compound; case; method; remark; mean initial-state O 1s binding-energy shift (relative to the same atoms without the defect) [eV]
amorphous In-Zn mixed oxide with a molar In-to-Zn ratio of 5:1; "12 O atoms (those within 4 Å of the defect) at an O vacancy holding one H (charge +1; as H on metal; the missing O was bonded to 1 In and 2 Zn; nearest metals Zn at 1.8 Å, Zn at 1.9 Å, In at 2.0 Å, In at 3.2 Å and In at 3.7 Å)"; r²SCAN; "not checked against measurements; a learned potential made the glass; without the cell's charged background, about 0.2 eV higher per unit of positive charge"; 0.07
amorphous In-Zn oxide (In:Zn = 2:1); "11 O atoms (those within 4 Å of the defect) at an O vacancy (charge 0; the missing O was bonded to 3 In and 1 Zn; nearest metals In at 1.6 Å, In at 2.1 Å, In at 2.4 Å, Zn at 2.7 Å and In at 3.7 Å)"; r²SCAN; "not checked against measurements; a learned potential made the glass; it may ionize in a larger cell"; 0.05